Task: estimate the HSE06 ΔSCF on r2SCAN+rVV10 geometries result for a surface Si atom (bonded to 4 O; 4.9 Å below the surface's top heavy atom; one of 4 alike) of trimethylsilylated α-cristobalite SiO2(101) (2.4 OSiMe3/nm², 2.4 OH/nm²) (remark: its lab check passed, but had no case like this; one of several forms of this termination).
Answer: Si 2p3/2 BE (vs. E_vac, one-point calibration to experiment) 107.89 eV and E_B(Si 2p3/2) − E_B(substrate Si 2p3/2) 0.02 eV

Q: What does PBEsol ΔSCF on r2SCAN+rVV10 geometries give for a surface Si atom (bonded to 3 Si, and to Si of the adsorbate; level with the adsorbate-free surface's top heavy atom) beside the adsorbed product of the step Si-H* + Si(nPr)(OMe)3 → Si-Si(nPr)(OMe)2* + MeOH on Si(100)-(2×1):H with H–Si–Si–H dimers (areal coverage of 0.85 per square nanometer) (remark: its lab check passed, but had no case like this; the product may have lower forms)?
A: The Si 2p3/2 XPS binding energy referred to the vacuum level of the surface before adsorption and calibrated to a single measured peak is 103.96 eV and the E_B(Si 2p3/2) − E_B(substrate Si 2p3/2) is -0.03 eV.